Calculated properties

compound, symmetry, system, functional, ΔHf [eV/atom], expt.
Li₃Hg, I4/mmm, -, DFT (r2SCAN), -0.3, -
MnCl₂ (manganese chloride), P4₂/nmc, -, r2SCAN+U, -1.6, "MnCl2 (trigonal, R-3m): formation enthalpy -481 kJ/mol (298 K)"
Ta₂CCl₂, R3̄m, spin-unpolarized, r2SCAN+rVV10, -1.1, -
LiSrNiF₆, Cc, -, r2SCAN+U, -3.0, -
ZnCrO₄ (zinc chromate), Cmcm, -, r2SCAN+U, -1.7, -
Lu₂HfO₅, P1̄, -, DFT (r2SCAN), -3.8, -
Na5Ba2MnSi2, Amm2, -, DFT (r2SCAN), -0.2, -
LiV₂O₅, P4/nmm, -, r2SCAN+U, -2.4, -